DFT results

Task: estimate the r2SCAN result for an O atom (bonded to 2 Ga and 2 Zn; 3.90 Å from the defect) at an O vacancy holding one H (charge -1; as H on metal; the missing O was bonded to 2 Ga and 1 Zn; nearest metals Zn at 1.6 Å, Ga at 1.8 Å, Ga at 1.9 Å, Zn at 3.2 Å and In at 3.3 Å) in amorphous InGaZnO4 (remark: not checked against measurements; a learned potential made the glass; it may ionize in a larger cell; metals trap two of the electrons, and in HSE06 such forms are almost never as stable as charge +1; without the cell's charged background, about 0.2 eV higher per unit of positive charge; with the core hole its sign may differ).
Answer: initial-state O 1s binding-energy shift (relative to its element's mean in the defect-free film) -0.15 eV and initial-state O 1s binding-energy shift (relative to the same atom without the defect) 0.14 eV